{"formula": "amorphous SiO₂ with 4.1 OH per 100 Å² of surface", "case": "reaction [C4H10O2Si]H* + MoO2Cl2 → [C4H10O2Si]MoO2Cl* + HCl at a full inhibitor layer of butyltrihydroxysilane (bound by Si(nBu)(OH)3 + H* → SiC4H11O2* + H2O; 2.8 per nm²), less one molecule per cell,, A = 1.45 nm², P = 10 Pa", "xc": "transition-state theory on rev-vdW-DF2//r2SCAN+rVV10", "remark": "not checked against measurements; an unconfirmed saddle; one patch of a glass that a learned potential made; the slab has a lower form; with estimated vibrations", "log10 of the rate constant of the reaction from the adsorbed state in s⁻¹ (400 °C)": 8.5}
{"formula": "amorphous HfO₂ with 6.7 OH per 100 Å² of surface", "case": "reaction [C6H13S]* + HfCl4 → Cl* + [C6H13S]HfCl3 at a full inhibitor layer of hexanethiol (bound by HexSH + OH* → C6H13S* + H2O; 4.2 per nm²), less one molecule per cell,, A = 1.19 nm², P = 10 Pa", "xc": "transition-state theory on optB88-vdW//r2SCAN+rVV10", "remark": "not checked against measurements; a lower path may exist; from a constrained structure, not a true saddle; one patch of a glass that a learned potential made; the products lie above the transition state; the top may be a constrained point on the way into the layer; with estimated vibrations", "log10 of the rate constant of the reaction from the adsorbed state in s⁻¹ (250 °C)": 2.2}